r2SCAN molecular dynamics gives the recoil ejection of AlCl from the surface of initially clean Al(110) with 4.4 Cl atoms added per nm² (kick along the outward normal to the group fragment of 1 Al and 1 Cl as a whole with ligands that it shared with its neighbours, which has 7 Al-Al, 1 Al-Cl and 1 Cl-Al bonds to the surface and whose Al lies 2.12 Å below the highest atom, 0.90 nm² cell at 0 K, one trajectory after a recoil of 3.208 eV) a force pulling the fragment of 1 Al and 1 Cl back (at 17.05 fs) of 2.33 eV/Å, a force pulling the fragment of 1 Al and 1 Cl back (at 40.2 fs) of 0.85 eV/Å, a force pulling the fragment of 1 Al and 1 Cl back (at 64.8 fs) of 0.04 eV/Å, a force pulling the fragment of 1 Al and 1 Cl back (at 89.43 fs) of 0.40 eV/Å, a force pulling the fragment of 1 Al and 1 Cl back (at 116.7 fs) of 0.54 eV/Å and a force pulling the fragment of 1 Al and 1 Cl back (at 147.87 fs) of 0.61 eV/Å.